First-principles data

At the r2SCAN+D3(BJ) level, orthorhombic ordered Hf$_3$Te$_{0.5}$Se$_{1.5}$ (Amm2) shows a density of 10.76 g/cm3, an average nearest-neighbor distance of 2.757 Å, a unit-cell parameter a of 5.046 Å, a b lattice parameter of 5.045 Å, a cell parameter along the c axis of 17.40 Å and an average distance from Te to its 5 nearest neighbors of 2.926 Å.